Calculations on B on C's site next to interstitial C in C (space group Fd-3m) (charge 0, C1 but nearly Cs symmetry, atom: the defect's C, with 2 C and 1 B as neighbours) with DFT (r2SCAN) yield an on-site IFC along the stiffest principal axis (rest of the lattice fixed) of 123.3 eV/Å², an on-site IFC (intermediate axis, other atoms fixed) of 42.0 eV/Å² and a smallest eigenvalue of the on-site force-constant matrix with all other atoms held fixed of 5.48 eV/Å².
With DFT (r2SCAN), we obtain for a C-for-O substitution (CO) in hafnium oxide (space group Pca2_1) (charge +1, at a 4-fold site of O, C1 symmetry, atom: the defect's C, with 1 O and 4 Hf as neighbours) an on-site IFC along the stiffest principal axis (rest of the lattice fixed) of 25.3 eV/Å², an on-site IFC (intermediate axis, other atoms fixed) of 17.9 eV/Å² and a smallest eigenvalue of the on-site force-constant matrix with all other atoms held fixed of 10.4 eV/Å².